DFT results

When the recoil ejection of SiCl from the surface of Cl/Si(100) at a coverage of 5.1 nm⁻² (substrate initially bare with p(2×2) buckled dimers) (center-of-mass impulse on SiCl along the outward normal, with its Si atom 1.94 Å below the highest atom and 3 Si-Si bonds to the substrate, cell area 1.18 nm², T = 0 K) is calculated with r2SCAN, the mean length of its Si-Si bonds to the surface (before the kick) is 2.38 Å, the Si-Cl bond length within the group (before the kick) is 2.06 Å and the net Bader (AIM) charge on the group in the pre-recoil state is -0.04 e.